DFT results

LDA gives α-PbO2 (Pbcn) (-1.6% uniaxial strain along [100]) (remark: doubtful: it relaxed to a cell whose proportions differ from the given one's by over 8%) a strain energy of 1.886 meV per atom and a uniaxial stress σ (positive in tension) of -2.579 GPa.
HSE06 predicts that Al4 Ni5 W1 (P4/mmm, No. 123) (under biaxial strain of -3% in the (001) plane) (remark: doubtful) has a strain energy of 11.19 meV per atom.
PET-OMat-S (machine-learned potential) gives Heusler MnCo₂Si (Fm3̄m, No. 225) (under biaxial strain of +1.6% in the (001) plane) a strain energy of 4.298 meV per atom and an average in-plane stress (tensile positive) of 3.970 GPa.
PET-OMat-S (machine-learned potential) predicts that C1 Ce1 P1 Ru2 (Cmcm, No. 63) (under biaxial strain of +1.5% in the (001) plane) has a strain energy of 6.535 meV per atom and an average in-plane stress (tensile positive) of 4.540 GPa.